Crystal & Space group & Case & Method & Remark & Result \\
\hline
NiCl2(10-14) with one added NiCl2 unit & - & reaction Ni* + TMEDA(g) → Ni(TMEDA)* (TMEDA = tetramethylethylenediamine) at the added Ni atom (originally bonded to 4 Cl), 1.44 nm² cell & RPBE//r2SCAN+rVV10 & not checked against measurements; its electronic state is in doubt & reaction energy of the ligand's uptake -0.68 eV \\
adsorbed CHCHCHC(CH)CHC on Rh(111) & - & - & r2SCAN+rVV10//rev-vdW-DF2 & the same calculation in rev-vdW-DF2 missed its lab check; the slab's lower magnetic state isn't used & formation energy with CH$_4$(g) and H$_2$(g) as reference states 7.23 eV \\
gaseous FeH(CO)⁺ & - & quintet, cation of: carbonylhydridoiron & ωB97X-D3(BJ) & - & net Hirshfeld charge on the Fe atom 0.76 e; net Hirshfeld charge on the H atom -0.06 e; sum of Hirshfeld atomic charges over the CO ligand 0.30 e; Hirshfeld spin population on the Fe atom 3.84; Hirshfeld spin population on the H atom 0.11; spin population (Hirshfeld) of coordinated CO 0.05 \\
hawleyite (cadmium sulphide) & - & H$_\text{i}$ & DD-RSH-CAM & this method missed its lab check & most positive stable charge state 1 e; lowest stable charge state q -1 e \\
adsorbate-free Cu$_2$O(111) & - & ordered monolayer of the phosphonic acid C18H39O3P (R-PO(OH)2 → RPO3H* + H*, R = octadecyl, H* on a surface anion), grafting density 4.84 molecules/nm², 3 per simulation cell & rev-vdW-DF2 & this kind of calculation missed its lab check; a non-stoichiometric surface may be more stable; not every molecule is bonded to the surface; protons moved, so the layer isn't quite the equation's product; includes a rearrangement of the surface & monolayer thickness (top atom of the uncoated surface to top atom of the molecules, excluding H) 22.2 angstrom \\
missing O atom with F added, near the boundary of amorphous Al$_2$O$_3$ on amorphous InGaZnO$_4$ & - & 6.4 Å from interface 1 on the amorphous InGaZnO$_4$ side & HISS & one site in one model; shallow levels aren't counted & q for E$_{VBM}$ ≤ E$_F$ ≤ E$_{CBM}$ in a-InGaZnO$_4$ 1 e \\
the reaction BH3* → BH2* + H* on Ru(10-11) & - & - & harmonic transition-state theory on r2SCAN+rVV10//rev-vdW-DF2 & the same calculation in rev-vdW-DF2 missed its lab check on barriers & base-10 logarithm of the forward reaction rate constant in s⁻¹ at 200 °C 13.0; base-10 logarithm of the forward reaction rate constant in s⁻¹ at 300 °C 13.1; base-10 logarithm of the forward reaction rate constant in s⁻¹ at 400 °C 13.1; log10 of the backward rate constant in site⁻¹ s⁻¹ at 300 °C and unit coverages 7.7; reactive sticking coefficient at 300 °C (log10) 0.0 \\
zincblende aluminum phosphide & F$\bar{4}$3m, #216 & Ge$_\text{Al}$, charge +1, defect conc. 1E20 cm-3, w/o free-carrier scattering & HSE06 (partly with r2SCAN force constants) + T-matrix and Boltzmann transport & the same calculation in r2SCAN missed its lab check on dopants that give free carriers; the defect's scattering is probably a little low & lattice thermal conductivity (LTC) at T = 200 K 94.9 W/(m·K); lattice thermal conductivity (LTC) at T = 400 K 49.9 W/(m·K); lattice thermal conductivity (LTC) at T = 600 K 34.0 W/(m·K) \\
tantalum & Im$\bar{3}$m, #229 & [111] compression with full transverse and shear relaxation & r2SCAN & - & ΔV/V$_0$ at a compressive strain of 0.8% -0.2 %; ΔV/V$_0$ at a compressive strain of 2% -0.6 %; ΔV/V$_0$ at a compressive strain of 4% -1.1 %; ΔV/V$_0$ at a compressive strain of 6% -1.3 %; ΔV/V$_0$ at a compressive strain of 8% -1.8 % \\
gas-phase reaction Cu(Me-amd) → CuH + CH3NC(CH3)NCH2 & - & Me-amd: N,N'-dimethylacetamidinate & PBE0-D3(BJ) & - & TS imaginary mode frequency (absolute value) 746 cm^-1; carbon-hydrogen distance in the activated complex (bond being broken) 1.668 angstrom; copper-nitrogen distance in the activated complex (bond being broken) 2.60 angstrom; transition-state Cu–H distance for the bond being formed 1.515 angstrom \\
In(NMe2)3 adsorbed on hydroxylated bixbyite In2O3(111), with 3.4 bridging OH per nm² & - & molecular adsorption, coverage 0.56 nm⁻² & r2SCAN+rVV10 & at best metastable, as a reacted form is lower in r2SCAN+rVV10; a bond of the surface opens & minimum N-In distance between adsorbate N and surface In 2.32 angstrom; minimum In-O distance between adsorbate In and surface O 2.21 angstrom; shortest O-H···N hydrogen bond length, from surface H to acceptor N 1.65 angstrom; largest change in In-N bond length on adsorption 0.188 angstrom; largest change in C-N bond length on adsorption 0.020 angstrom; largest change in C-H bond length on adsorption -0.014 angstrom \\
intermediate of the gas-phase ligand exchange Cu(iPr-amd) + AlH(CH3)2 → CuH + Al(iPr-amd)(CH3)2 & - & singlet, with both the old and the new bonds; iPr-amd: N,N'-diisopropylacetamidinate & PW6B95-D3(BJ)//ωB97X-D3(BJ) & not checked against measurements & ΔH(298 K) relative to separated reactants -262.7 kJ mol⁻¹ \\
Si$_{27}$C$_{18}$O$_{45}$H$_{54}$ supercell representing low-k OSG (SiCOH) with 2 terminal methyls per 3 Si & - & reaction Si-CH3 + NH3 → Si-NH2 + CH4 of one molecule with one Si-CH3 bond, one representative 1.84 Å Si–C bond, first shell of attacked Si: 3 O + 1 C, of leaving C: 3 H + 1 Si at 109°, 110° and 113° from the bond, values at the reaction saddle point & r2SCAN+rVV10 & the glass is a bond-switching model & net Bader charge of the silicon atom under attack 3.19 e; net Bader charge on the departing C -0.58 e; AIM charge on the nitrogen atom from the reactant molecule -1.51 e; Bader charge of the transferred hydrogen 0.37 e \\
organosilicate glass (SiCOH) with CH3/Si = 1 (Si$_{22}$C$_{22}$O$_{33}$H$_{66}$ model) & - & one H2O molecule, solute at rest in its lowest-energy site in one amorphous cell, centred 2.04 Å from the nearest atom of the solute-free host, minimum solute–host separation r(H–O) = 1.90 Å & r2SCAN+rVV10 & the glass is a bond-switching model & net Bader charge on the molecule -0.02 e; longest intramolecular bond length 0.972 angstrom; maximum displacement magnitude among the glass matrix atoms 0.44 angstrom; E$_{strain}$ (glass) 0.06 eV \\
the aqueous cleavage of the Si-O bond of Si(OSiH3)F2-OSiH3 (a cluster model of SiO2) by HF with H3O⁺ & - & 3 further explicit waters, etchant at 1 mol/L, its parts already together, associative path & ωB97M-V/SMD//B3LYP-D4 & this method missed its lab check & gas-phase electronic term ΔE‡_gas of the Gibbs energy of activation at 25 °C 71.7 kJ mol⁻¹; ΔΔG‡_solv (continuum model, 25 °C) -97.3 kJ mol⁻¹; zero-point energy contribution to the Gibbs free energy of activation at 25 °C 13.6 kJ mol⁻¹; thermal enthalpy correction to ΔG‡ (excluding ZPE) at 25 °C -1.5 kJ mol⁻¹; contribution of the entropy of activation to ΔG‡ at 25 °C (−TΔS‡) 61.0 kJ mol⁻¹ \\
Pb-doped monoclinic HfO$_2$ (P21/c) with Pb on 6.25% of cation sites and charge-compensating vacancies on 3.12% of O sites & - & fully relaxed, single Hf$_{30}$Pb$_2$O$_{62}$ SQS & r2SCAN+rVV10 & not checked against measurements & B$_{VRH}$ 190 GPa; VRH shear modulus 90 GPa \\
calcium platinum germanide (CaPtGe$_2$) & Immm, #71 & r2SCAN-optimized geometry with lattice parameters a < b < c & HSE06 & - & ballistic-limit conductance per cross-sectional area, current crossing the (001) plane 0.285 ×10¹⁵ S/m²; ballistic-limit conductance per cross-sectional area, current crossing the (100) plane 0.429 ×10¹⁵ S/m²; ballistic-limit conductance per cross-sectional area, current crossing the (010) plane 0.210 ×10¹⁵ S/m²; ballistic-limit conductance per cross-sectional area, current crossing the (110) plane 0.388 ×10¹⁵ S/m²; ballistic-limit conductance per cross-sectional area, current crossing the (101) plane 0.422 ×10¹⁵ S/m²; ballistic-limit conductance per cross-sectional area, current crossing the (011) plane 0.237 ×10¹⁵ S/m² \\
aqueous cleavage of the Si-O bond of Si(OSi(OH)3)2F-OSi(OH)3 (a cluster model of SiO2) by water (helped by H3PO4) & - & extra explicit waters: 3, etchant: 1 M, mechanism: associative & ωB97M-V/SMD//B3LYP-D4 & this method missed its lab check; in ωB97M-V/SMD it lies below a neighboring minimum, so is no barrier from that side & G(TS1) − G(separated reactants) for Si–O formation at 25 °C 52.4 kJ mol⁻¹; Gibbs free energy change from the isolated reactants to the second transition state (hydrogen transfer) at 25 °C 55.1 kJ mol⁻¹; free energy of the third activated complex (H transfer) relative to the sum of the individual reactant free energies at 25 °C 54.6 kJ mol⁻¹ \\
amorphous In-Ga-Zn oxide (In:Ga:Zn = 1:1:4) & - & O atom (bonded to 3 In and 1 Zn at 1.94 to 2.16 Å), defect-free, quenched sample 2 & LAK on r2SCAN geometries & such values missed their lab check; a learned potential made the glass & ¹⁷O NMR quadrupolar coupling parameter C_Q 1.67 MHz \\
wurtzite GaN & P63mc & Ti on Ga's site & DD-RSH-CAM & this method missed its lab check on levels & zero-phonon transition energy for hole capture by the q = 0 defect 3.26 eV; lattice reorganization energy λ (h⁺ capture, initial q = 0) 0.72 eV; mean energy of the phonons coupled to hole capture by a centre of charge 0 82 meV; lower-bound Huang-Rhys factor for capture of a hole by the defect with charge 0 8.8; classical hole capture barrier (q = 0) 2.21 eV; emission peak energy for radiative hole capture in charge state 0 2.53 eV \\
antipolar Pbca phase of HfO$_2$ with La and Ta substituted on 6.25% and 6.25% of the cation sites, respectively & - & fully relaxed, single Hf$_{28}$La$_2$Ta$_2$O$_{64}$ SQS & PBEsol & not checked against measurements & relative energy (polar Pca2_1 phase = 0) -15.8 meV per formula unit \\
carbon & Fd$\bar{3}$m, #227 & Al$_\text{C}$, charge 0, spin 1/2, about C3v symmetry, nucleus: C with 4 C at 1.53 to 1.54 Å, 3.72 Å from the atom with the most spin, mean of 3 alike & PBEsol on HSE06 geometries & - & isotropic ¹³C hyperfine coupling constant 2.57 MHz; ¹³C anisotropic hyperfine parameter b (A∥ = a + 2b) 1.42 MHz; net unpaired spin inside the atomic Voronoi polyhedron 0.009 electrons \\
the reaction Sc(MeCp)3(g) + 3 Al(CH3)3(g) → Al3Sc(s) + 9/2 cyclo[C(CH2)CHCHCHCH](g) + 21/2 H2(g) & - & - & optB88-vdW//rev-vdW-DF2 & this method missed its lab check, putting depositions too far uphill & ΔE$_{rxn}$ (electronic) 11.56 eV; Gibbs free energy of reaction at 200 °C and 1 bar partial pressure of each gas 4.11 eV; Gibbs free energy of reaction at 300 °C and 1 bar partial pressure of each gas 2.95 eV; Gibbs free energy of reaction at 400 °C and 1 bar partial pressure of each gas 1.78 eV \\
freestanding (101)-oriented tetragonal ZrO$_2$ (P42/nmc) thin film with a thickness of 2 cation layers & - & indexing cell: 3.6 × 3.6 × 5.2 Å, surface substitution: O → 2 F, count on each face: 4 per 45 Å² cell & PBEsol on r2SCAN+rVV10 geometries & not checked against measurements; the film left that phase as it relaxed, and what it became depends on the search; the phase may yet survive in DFT & surface excess energy per unit area, averaged over the top and bottom surfaces and referenced to the crystal and free HF and H$_2$O at 0 K -1.107 J m⁻²; energy above the monoclinic bulk (space group P21/c), with HF and H$_2$O referenced to the free molecules at 0 K -707.1 meV per cation; reaction energy relative to the bare film per O replaced by 2 F, consuming HF and releasing H$_2$O (negative if favorable) -1.594 eV; absolute electrostatic potential energy difference between the vacuum regions on either side of the slab 0.00 eV \\
S substituting for Si at the coincidence interface of tetragonal MoSi2(110) with Ru(0001) & - & 1.24 nm² of interface per solute atom, supercell with 7:19 surface cells, rotation angle 4.2°, in-plane strains in Ru of 1.6% and 1.3% & RPBE & the same calculation in r2SCAN missed its lab check; an idealized interface, with no sites tried inside the Ru; the conductor would break within itself first & Rice-Wang change in work of separation per solute atom, solute on the Ru fracture surface (negative if embrittling) -1.91 eV \\
amorphous In-Ga-Zn-O (In:Ga:Zn = 2:1:1) & - & O atom (bonded to 2 In, 1 Ga and 1 Zn; 3.19 Å from the defect) at an O vacancy holding one H (charge +1; as H on metal; the missing O was bonded to 1 In, 1 Ga and 2 Zn; nearest metals In at 1.9 Å, Zn at 2.0 Å, Zn at 2.1 Å, Ga at 2.2 Å and Ga at 3.6 Å) & r2SCAN & such values missed their lab check; a learned potential made the glass; the sign means little, as η is near 1 & ¹⁷O NMR quadrupolar coupling parameter C_Q 1.15 MHz; quadrupole asymmetry parameter η 0.90 \\
surface-bound NH$_3$ on the (111) facet of copper & - & A = 0.9 nm² & harmonic free energies on optB88-vdW//rev-vdW-DF2 & rough, and ignores reactions & equilibrium adsorbate coverage at 200 °C, p(NH$_3$) = 10 Pa 0.0 per nm²; equilibrium adsorbate coverage at 300 °C, p(NH$_3$) = 10 Pa 0.0 per nm²; equilibrium adsorbate coverage at 400 °C, p(NH$_3$) = 10 Pa 0.0 per nm² \\
β-silicon nitride & - & Pd$_\text{Si}$, μ$_{tot}$(q = -2) = 2 μB, μ$_{tot}$(q = -3) = 1 μB & HSE06 & - & configuration-coordinate difference ΔQ between the q = -2 and q = -3 equilibrium geometries 5.87 amu^½ Å; largest single-atom relaxation between charge states -2 and -3 0.66 angstrom \\
amorphous Ga-Zn oxide (Ga:Zn = 1:5) & - & Zn atom (with a share of the trapped electrons; neighbours O at 1.95, 1.97 and 2.16 Å; nearest metal Zn at 2.55 Å; 1.59 Å from the defect) at an O vacancy (charge 0; the missing O was bonded to 4 Zn; nearest metals Zn at 1.6 Å, Zn at 1.7 Å, Zn at 1.7 Å, Zn at 1.9 Å and Zn at 3.7 Å) & r2SCAN ΔSCF & not checked against measurements; a learned potential made the glass & Zn 2p BE shift vs. mean Zn BE of the defect-free film 0.31 eV \\
F on O's site in amorphous In-Ga-Zn oxide (In:Ga:Zn = 5:1:6) & - & Fermi level at the conduction band minimum, against ½F2 and ½O2 & HSE06 (relaxed in HSE06) & a learned potential made the glass; not checked against measurements; some sites trap no further electrons & SD of E$_{form}$ over sites (charge state +1) 0.28 eV \\
rutile (titanium dioxide) & - & Se$_\text{O}$ & r2SCAN with HSE06 band edges & a further charge may be stable & most positive stable charge state 6 e; lowest stable charge state q 0.00 e \\
hydroxylated monoclinic HfO2(-111), with 2.3 terminal OH and 2.3 bridging OH per nm² & - & surface Hf atom (bonded to 6 O, and to Br of the adsorbate; 1.5 Å below the adsorbate-free surface's top heavy atom) beside the adsorbed product of the step O-HfBr3* + H2O → O-HfBr2(OH)* + HBr (earlier: HfBr4 binds at O-H and loses Br as HBr), coverage 0.76 per nm² & HSE06 ΔSCF on r2SCAN+rVV10 geometries & its lab check passed, but had no case like this; its calibration, in a metal, may not carry over; the product may have lower forms; less sure for a transition metal in a compound & Hf 4f7/2 XPS binding energy referred to the vacuum level of the surface before adsorption and calibrated to a single measured peak 21.86 eV \\